Computed values

According to DFT (LDA), a (110) thin film of AuSn (approximately 15 Å thick, with Al on the outermost Sn sites) (remark: doubtful) has a work function Φ of 4.85 eV.
According to hybrid DFT (HSE06), ordered CuIn0.5Al0.5S2 (100) (space group I-42m) (5.4 Å thick film) has a calculated min. direct gap of 2.309 eV.
According to hybrid DFT (HSE06), ordered Ga0.4Al0.6Sb (100) (space group I-4m2) (8.7 Å thick film) has an ionization potential (IP) of 5.13 eV.
At the DFT (PBEsol) level, Fe4ScP2 (001) (space group P4_2/mnm) (8.8 Å thick film) shows a density of electronic states g(E) within roughly 0.2 eV on either side of the Fermi level of 0.767 states/eV per atom, an electron spin polarization in an energy window around EF of -6.66 % and a highest spin magnetic moment among all atomic sites of 2.073 Bohr magnetons.